Calculated properties

1. amorphous-phase In₂O₃, In atom (bonded to 5 O; 3.39 Å from the defect) at an O vacancy holding one H (charge -1; as H on metal; the missing O was bonded to 3 In; nearest metals In at 1.7 Å, In at 1.9 Å, In at 2.2 Å, In at 3.3 Å and In at 3.7 Å): r²SCAN (remark: such values missed their lab check, which had only other elements; a learned potential made the glass; the structure isn't a minimum in HSE06; it may ionize in a larger cell; metals trap two of the electrons, and in HSE06 such forms are almost never as stable as charge +1; the sign means little, as η is near 1) quadrupole coupling C_Q of ¹¹⁵In -77 MHz, field-gradient asymmetry η 0.93